Calculated properties

According to MS-B86bl, the (110) surface plane of Heusler ScAu2Al (d_slab = 6.9 Å) has a vacuum work function of 3.91 eV.

At the r2SCAN level, a N dopant on an O site (NO) (site 1 of 4) in MgW2O6 (space group Pmn21, orthorhombic) (1 out of 24) shows a cell parameter a of 7.471 angstrom, a b-axis length of 5.366 angstrom, a c of 5.144 angstrom, a doped-site bond distance d_avg, averaged over the 3 nearest neighbours of 1.979 angstrom and a relative change in volume per atom of -0.151 %.

At the PET-OMat-S (machine-learned potential) level, NiPt (space group P3m1) shows a cell volume per atom of 13.5 A^3/atom.

According to optB88-vdW, MgRuIrGe (space group F-43m) has a density of states N(E) averaged over approximately E_F ± 0.4 eV of 0.433 states/eV per atom.

At the BEEF-vdW level, As substituting for Zn in ZnTe (space group F-43m) (1 in 27) (remark: doubtful: the moment doesn't fit the electron count, so bands are partly filled on this k-mesh) shows a net μ_spin per cell of 0.748 μ_B and a largest atomic spin magnetic moment of 0.174 μ_B.

According to HSE06, In substituting for Pb (site 3 of 3) in Pb5CdS6 (space group C2/m) (1 in 15) (remark: doubtful: it includes the strain energy of another functional's geometry) has a substitution energy of 0.60 eV.

According to HISS, the (11-20) surface plane of Y4N3 (space group R-3m, rhombohedral) (d_slab = 8.6 Å) has a density of states N(E) averaged over approximately E_F ± 0.2 eV of 0.522 states/eV per atom.

At the MACE-MPA-0 (machine-learned potential) level, a neutral Au interstitial in CaPd3Au (space group Imma) (30-atom cell, from the pure elements) (remark: doubtful: the cell, or its vacuum, may be too small for this result) shows a ΔE_f of 0.34 eV.

According to PBEsol, the (100) surface plane of NaAuO2 (space group Cmcm, orthorhombic) (d_slab = 5.4 Å) has a conduction band minimum below the vacuum level of 4.01 eV.

At the PBEsol level, a Cu dopant on a Nb site (CuNb) in Nb3S4 (space group P63/m, hexagonal) (1 out of 12) shows a density of states N(E) averaged over approximately E_F ± 0.4 eV of 0.400 states/eV per atom.

At the PBEsol+DMFT level, NbRu2Fe (space group P4/mmm) shows a largest lasting magnetic moment of any d shell in the paramagnetic regime of 2.721 μ_B and a largest instantaneous d-electron local moment of 2.911 μ_B.

According to PET-OMat-S (machine-learned potential), MnFeNi2 (space group Pmmm, orthorhombic) (remark: not the ground state; doubtful: it relaxed to a cell whose proportions differ from the given one's by over 8%) has a formation energy of -0.03 eV/atom.

At the optB86b-vdW level, a neutral vacant Sn site (VSn) in Pd9Sn2Bi (space group P4/mmm, tetragonal) (24-atom cell, μ_i = μ_i(pure element)) shows a ΔE_f of 3.47 eV.

According to PBEsol, Sn4Ge6S2TeSe7 (space group Pm) has a Se–neighbour distance averaged over the 3 closest atoms of 2.729 angstrom and a Te–neighbour distance averaged over the 3 closest atoms of 2.842 angstrom.

At the evGW@r2SCAN level, Mg3BeGe4P8 (space group C2) shows a median optical transition energy of 5.428 eV.

At the r2SCAN level, the (010) surface plane of Hf2TiN (space group Immm, orthorhombic) (d_slab = 8.1 Å) shows a density of states N(E) averaged over approximately E_F ± 0.2 eV of 0.678 states/eV per atom.

At the HSE12 level, the (110) surface plane of VNbO4 (space group C2/c, monoclinic) (d_slab = 8.8 Å) (remark: doubtful: it includes the strain energy of another functional's geometry) shows a γ_surf of 1.20 J/m2.

At the HSE06 level, a neutral vacant Ba site (VBa) in BaCuO2 (space group P3121, trigonal) (36-atom cell, μ_i = μ_i(pure element)) (remark: doubtful: it includes the strain energy of another functional's geometry) shows a ΔE_f of 5.98 eV.

At the r2SCAN level, a neutral vacant Hf site (VHf) in Hf2ZrInC (space group P4/mmm, tetragonal) (cell size N_atoms = 30) shows a mean radial displacement of the defect's first coordination shell (positive outward) of 0.016 angstrom and a largest displacement magnitude among host-lattice atoms of 0.236 angstrom.

At the HSE06 level, neutral Ga on the Au site (GaAu) (11-fold site) in Au8Ga2Sb (space group P-1, triclinic) (cell size N_atoms = 33) shows a density of states N(E) averaged over approximately E_F ± 0.4 eV of 0.246 states/eV per atom.

According to r2SCAN, neutral O in an interstitial position (O(i)) in NaIn3 (space group Pm-3m, cubic) (cell size N_atoms = 32) has a largest displacement magnitude among host-lattice atoms of 0.057 angstrom.

According to SevenNet-l3i5 (machine-learned potential), Cl substituting for F in SrCuF4 (space group I4/mcm) (1 in 16) has a substitution energy of 2.31 eV.

At the optB88-vdW level, Hf3NbN4 (space group C2/c) (remark: doubtful: it includes the strain energy of another functional's geometry) shows a formation energy of -1.96 eV/atom.

According to PBEsol, the (10-10) surface plane of CaZnSn (space group P63mc, hexagonal) (d_slab = 12.0 Å) has a γ_surf of 1.27 J/m2.

At the TASK level, a neutral vacant Te site (VTe) in Sc2SbTe (space group R3m, rhombohedral) (cell size N_atoms = 28) shows a density of states N(E) averaged over approximately E_F ± 0.4 eV of 0.584 states/eV per atom.

According to HSE06, a neutral vacant Nb site (VNb) in TaNbCu2Al2 (space group Amm2, orthorhombic) (36-atom cell, μ_i = μ_i(pure element)) (remark: doubtful: it includes the strain energy of another functional's geometry) has a ΔE_f of 3.18 eV.

According to GAM, a (101) thin film of Sr3Co2O4Cl2 (≈8-Å-thick layer) has a density of states N(E) averaged over approximately E_F ± 0.2 eV of 0.366 states/eV per atom, a spin polarization around the Fermi energy of -84.51 % and a largest atomic spin magnetic moment of 2.293 μ_B.

At the BEEF-vdW level, the (001) surface plane of AgS2 (space group Pa-3, cubic) (d_slab = 9.2 Å) shows a vacuum work function of 5.39 eV.

According to HSE06, a Ba dopant on a Sr site (BaSr) in SrTa3O6 (space group R3m, rhombohedral) (1 out of 5) has a substitution energy of -0.03 eV.

At the PET-OMat-S (machine-learned potential) level, a neutral vacant Co site (VCo) (4-fold site) in CeCo12B6 (space group R-3m, rhombohedral) (38-atom cell, μ_i = μ_i(pure element)) shows a ΔE_f of 2.39 eV.

According to PBEsol, Hf substituting for Al (site 2 of 3) in FeAl6 (space group Cmcm) (1 in 24) has a substitution energy of -0.26 eV.

At the LAK level, ordered Ta0.75Nb0.25Cr2 (space group P-4m2, tetragonal) (remark: doubtful: it includes the strain energy of another functional's geometry) shows an E_mix (ref. TaCr2 and NbCr2, both Fd-3m) of -0.265 meV per atom.